Computed values

HSE predicts that $\mathrm{Cu_{As}}$ in Ag$_3$AsO$_4$ (space group No. 218) (1 in 4) has a mean density of states in a window of roughly ±0.4 eV centred on E$_F$ of 0.192 states/eV per atom, a spin polarization near the Fermi level of -80.98 %, a net μ$_{spin}$ per cell of 4 Bohr magnetons and a maximum local spin moment of 0.977 Bohr magnetons.
r²SCAN gives the (1 0 0) face of Pd$_4$Au$_3$Sn$_2$ (space group No. 12) (8.4 Å film) a workfunction of 4.61 eV.
DFT-LDA predicts that $\mathrm{Pb_{Al}}$ in CuZn$_2$AlTe$_4$ (space group No. 121) (1 in 5) (remark: doubtful: it includes the strain energy of another functional's geometry) has a substitution energy E$_{sub}$ of 1.60 eV.
rSCAN predicts that TaFeP (space group No. 62) has a mean density of states in a window of roughly ±0.4 eV centred on E$_F$ of 0.369 states/eV per atom.